First-principles data

AlB$_5$P$_6$ in Amm2, external pressure of 6 GPa
functional: GFN1-xTB (tight binding)
N(E) within ~0.4 eV of E$_F$: 0.106 states/eV per atom

B$_3$CoNi$_2$ in Amm2
functional: SevenNet-l3i5 (machine-learned potential)
heat of formation: -0.3 eV per atom

GeNbSiZr in R3m
functional: PW91
N(E) within ~0.2 eV of E$_F$: 0.592 states/eV per atom
⟨v$_F$⟩: 3.541 10⁵ m/s

PbI2, sheet
functional: DFT-PBEsol
electron affinity: 3.9 eV